Task: estimate the r2SCAN meta-GGA result for ScAu3 (Pmmn, orthorhombic).
Answer: calculated bandgap energy 0.0 eV

Q: What does HSE06 hybrid DFT give for a substitutional O impurity at the C site (O_C) (site 2 of 2) in Zr8C3N2 (C2/m, monoclinic) (site fraction 1/6)?
A: The near-Fermi-level density of states (DOS, window half-width ≈ 0.4 eV) is 0.355 states/eV per atom.

Task: estimate the HISS result for the (11-20) surface plane of HgAsP (R3m, rhombohedral) (20.3 Å thick) (remark: doubtful: the cells may differ in a second way, such as a distortion that only some of them made, so their differences needn't come from the stated change).
Answer: work function 5.1 eV

Q: What does r2SCAN+rVV10+SOC give for a substitutional Nb impurity at the Ta site (Nb_Ta) in Ta3W2Mo3 (R-3m, rhombohedral) (site fraction 1/12)?
A: The near-Fermi-level density of states (DOS, window half-width ≈ 0.4 eV) is 0.524 states/eV per atom.

Task: estimate the r2SCAN meta-GGA result for Fe substituting for Ir in CaIr2Ge2 (I4/mmm) (1 in 10).
Answer: near-Fermi-level density of states (DOS, window half-width ≈ 0.4 eV) 0.315 states/eV per atom

Task: estimate the r2SCAN meta-GGA result for LiCdInTeSe2 (P1).
Answer: speed of sound (shear waves, polycrystal) 1.693 km s⁻¹ and Debye temperature from elastic constants 183.3 K

Task: estimate the GGA-PBEsol result for the (100) surface plane of ordered Cs0.5Rb0.5BrF (I4mm, tetragonal) (8.3 Å thick).
Answer: γ_surf 0.2 J m-2

Task: estimate the optPBE-vdW result for a (001) film of Sc5Bi4Se (thickness: approx. 15 Å, indexing: ordered cell, substitution: In for outermost Bi).
Answer: near-Fermi-level density of states (DOS, window half-width ≈ 0.2 eV) 0.589 states/eV per atom

Q: What does r2SCAN meta-GGA give for CuGeNO (Pmc21, orthorhombic)?
A: The CBM effective mass is 0.51 m₀.

Q: What does r2SCAN+D3(BJ)-ATM give for the (100) surface plane of ordered In0.6Ga0.4P (Imm2, orthorhombic) (8.0 Å thick)?
A: The VBM depth below vacuum is 5.5 eV.

Q: What does HSE06+D3(BJ) give for I substituting for Te (site 1 of 2) in Pt4SSe5Te2 (P3m1) (1 in 6)?
A: The near-Fermi-level density of states (DOS, window half-width ≈ 0.4 eV) is 0.243 states/eV per atom.

Q: What does optPBE-vdW give for the (100) surface plane of ordered Cs0.5Rb0.5SbS2 (C2, monoclinic) (7.9 Å thick) (remark: doubtful: it includes the strain energy of another functional's geometry)?
A: The γ_surf is 0.2 J m-2.

Task: estimate the GGA-PBEsol result for a substitutional vanadium impurity at the Mo site in a sheet of ordered W0.5Mo0.5S2 (site fraction 1/6).
Answer: substitution energy E_sub 0.3 eV

Task: estimate the EAM (force field) result for the (11-20) surface plane of Co2Cu3Al2 (R3m, rhombohedral) (3.9 Å thick).
Answer: γ_surf 1.7 J m-2

Q: What does PBEsol0 give for a neutral Ge vacancy (V_Ge) in Rb2GeCl4Br2 (I4/mmm, tetragonal) (36-atom host supercell)?
A: The calculated widest DOS gap near the Fermi level E_F is 2.822 eV, the calculated HOMO-LUMO energy gap ΔE_HL is 2.822 eV, the total spin magnetic moment of the cell is 4 μB and the largest local spin magnetic moment μ_spin is 0.753 μB.

Task: estimate the HSE06 hybrid DFT result for a substitutional Cl impurity at the O site (Cl_O) (site 3 of 6) in Ca7CuPt2O12 (C2, monoclinic) (site fraction 1/24) (remark: doubtful).
Answer: calculated widest DOS gap near the Fermi level E_F 2.440 eV

Task: estimate the r2SCAN+D3(BJ) result for a substitutional Mo impurity at the Nb site (Mo_Nb) (site 1 of 2) in Nb3S4 (P-3m1, trigonal) (site fraction 1/12).
Answer: substitution energy E_sub 1.4 eV

Q: What does r2SCAN+rVV10 give for a neutral Co-on-Nb antisite defect (Co_Nb) in NbCo4Cu (F-43m, cubic) (24-atom host supercell)?
A: The near-Fermi-level density of states (DOS, window half-width ≈ 0.4 eV) is 0.939 states/eV per atom, the degree of spin polarisation around E_F is -53.60 %, the total spin magnetic moment of the cell is 27.38 μB and the largest local spin magnetic moment μ_spin is 2.149 μB.

Task: estimate the GGA-PBEsol result for a neutral Ag vacancy in Ag2CuTiS4 (I-42m) (40-atom cell, from the pure elements).
Answer: ΔE_f 1.1 eV

Task: estimate the HSE06 hybrid DFT result for a substitutional Ag impurity at the Zn site (Ag_Zn) in ordered Mg0.25Hg0.5Zn0.25Te (P3m1, trigonal) (site fraction 1/4).
Answer: calculated widest DOS gap near the Fermi level E_F 0.818 eV and calculated HOMO-LUMO energy gap ΔE_HL 0.000 eV

Q: What does vdW-DF2 give for a neutral Ni-on-Ge antisite defect (Ni_Ge) in Ni5Ge2 (Cccm, orthorhombic) (supercell of 28 atoms, under nickel-rich conditions) (remark: doubtful: it includes the strain energy of another functional's geometry)?
A: The ΔE_f is 0.3 eV.

Q: What does SCAN give for Sr substituting for K in KNaTa2O6 (Fm-3m) (1 in 4) (remark: doubtful: it includes the strain energy of another functional's geometry)?
A: The substitution energy E_sub is -2.1 eV.

Task: estimate the GGA-PBEsol result for Ca2Pt3InAl4 (P-4m2, tetragonal).
Answer: near-Fermi-level density of states (DOS, window half-width ≈ 0.4 eV) 0.461 states/eV per atom

Task: estimate the GGA-PBEsol result for InGa5N5Sb (P3m1, trigonal).
Answer: near-Fermi-level density of states (DOS, window half-width ≈ 0.4 eV) 0.111 states/eV per atom